{"compound": "gas-phase reaction TiCl4 + H2O → TiCl3(OH) + HCl", "method": "PBE0-D3(BJ)", "remark": "not checked against measurements; the barrier from the reactants' complex may be much higher", "single-step enthalpy barrier at 298 K from separated reactants [kJ/mol]": 36.2, "activation entropy ΔS‡ at 298 K and 1 bar, elementary step, referenced to the isolated reactants [J/(mol K)]": -129}
{"compound": "gas-phase reaction Bi(NEtMe)3 + NH3 → Bi(NH2)(NEtMe)2 + HNEtMe", "method": "ωB97M(2)//PBE0-D3(BJ)", "remark": "not checked against measurements; the barrier from the reactants' complex may be much higher", "single-step enthalpy barrier at 298 K from separated reactants [kJ/mol]": 61.4}
{"compound": "gas-phase reaction HfI4 + SiH(NH2)3 → HfHI3 + SiI(NH2)3", "system": "second reactant: a molecular model of a hydride on nitride; surface modeled: silicon nitride", "method": "PW6B95-D3(BJ)//ωB97X-D3(BJ)", "remark": "not checked against measurements; the saddle lies below the separated products; another of the model's groups binds in the highest saddle, which may lie too low", "enthalpy barrier at 298 K with respect to the free reactants on the singlet potential energy surface [kJ/mol]": -5.8}
{"compound": "gas-phase reaction Zn(iPr)2 + HF → Zn(iPr)F + C3H8", "method": "PBE0-D3(BJ)", "remark": "not checked against measurements; the barrier from the reactants' complex may be much higher", "single-step enthalpy barrier at 298 K from separated reactants [kJ/mol]": 25.2, "activation entropy ΔS‡ at 298 K and 1 bar, elementary step, referenced to the isolated reactants [J/(mol K)]": -135}
{"compound": "formation of SnCl3 and SiH3Cl from SnCl4 and SiH3 via gas-phase abstraction", "method": "PW6B95-D3(BJ)//ωB97X-D3(BJ)", "remark": "the same calculation in ωB97M-V missed its lab check on activation energies", "Δ‡H at 298 K (doublet PES, referenced to separated reactants) [kJ/mol]": -8.0}
{"compound": "ligand-exchange pathway from GeCl4 + SiH(CH3)3 to GeHCl3 + SiCl(CH3)3 in the gas phase", "method": "PW6B95-D3(BJ)//ωB97X-D3(BJ)", "remark": "not checked against measurements", "enthalpy barrier at 298 K with respect to the free reactants on the singlet potential energy surface [kJ/mol]": 134.4}
{"compound": "gas-phase reaction Zn(OiPr)2 + HF → ZnF(OiPr) + iPrOH", "method": "r²SCAN-D4//PBE0-D3(BJ)", "remark": "not checked against measurements; the saddle lies below the separated products; the reactants first form a complex; the barrier from the reactants' complex may be much higher", "single-step enthalpy barrier at 298 K from separated reactants [kJ/mol]": -60.0}
{"compound": "gas-phase reaction Si(NHEt)(OMe)3 → Si(NH2)(OMe)3 + C2H4", "method": "r²SCAN-D4//PBE0-D3(BJ)", "remark": "not checked against measurements", "enthalpy of activation at 298 K (one step) [kJ/mol]": 287.3}